Calculated properties

crystal  symmetry  case  theory  result
tetragonal AlAgRuTi  I-4m2  -  DFT-PBE  electronic density of states near the Fermi level (within about 0.2 eV) 0.692 states/eV per atom; ⟨vF⟩ 3.313 10⁵ m/s
L12 Ir3Nb  -  -  revPBE  electronic density of states near the Fermi level (within about 0.2 eV) 0.409 states/eV per atom; ⟨vF⟩ 5.936 10⁵ m/s; polycrystalline shear modulus in the Voigt-Reuss-Hill approximation 198.0 GPa; Hill Young's modulus EH 490.1 GPa; stiffness matrix element C11 506.2 GPa; stiffness matrix element C12 214.0 GPa
trigonal Al3Pt2  P-3m1  -  DFT-PBEsol  electronic density of states near the Fermi level (within about 0.2 eV) 0.174 states/eV per atom; polycrystalline shear modulus in the Voigt-Reuss-Hill approximation 80.63 GPa; Hill Young's modulus EH 208.3 GPa; stiffness matrix element C11 264.2 GPa; stiffness matrix element C12 116.3 GPa; stiffness matrix element C13 106.9 GPa
alpha-BiLi  -  -  DFT-PBEsol  electronic density of states near the Fermi level (within about 0.2 eV) 0.321 states/eV per atom; ⟨vF⟩ 13.17 10⁵ m/s; polycrystalline shear modulus in the Voigt-Reuss-Hill approximation 14.00 GPa; Hill Young's modulus EH 37.53 GPa; stiffness matrix element C11 92.82 GPa; stiffness matrix element C12 21.83 GPa
rock salt yttrium monosulphide  -  -  DFT-PBEsol  electronic density of states near the Fermi level (within about 0.2 eV) 0.438 states/eV per atom; ⟨vF⟩ 9.014 10⁵ m/s; orientationally averaged unscreened plasma frequency 6.965 eV; ⟨ρλ⟩ (orientational average) 9.732 10⁻¹⁶ Ω m²
hexagonal SnSrGe  P-6m2  keeping the SrAlGe lattice  DFT-PBEsol  electronic density of states near the Fermi level (within about 0.2 eV) 0.548 states/eV per atom; ⟨vF⟩ 6.392 10⁵ m/s; orientationally averaged unscreened plasma frequency 5.521 eV; basal-plane Drude plasma energy ħω_p 6.300 eV; c-axis Drude plasma frequency 3.474 eV; ⟨ρλ⟩ (orientational average) 12.48 10⁻¹⁶ Ω m²
cubic titanium monosilicide  Fm-3m  -  PW91  electronic density of states near the Fermi level (within about 0.2 eV) 0.299 states/eV per atom; ⟨vF⟩ 3.415 10⁵ m/s
hexagonal NbVN2  P-6m2  keeping the HfNbN2 lattice  DFT (LDA)  electronic density of states near the Fermi level (within about 0.2 eV) 0.425 states/eV per atom; ⟨vF⟩ 2.850 10⁵ m/s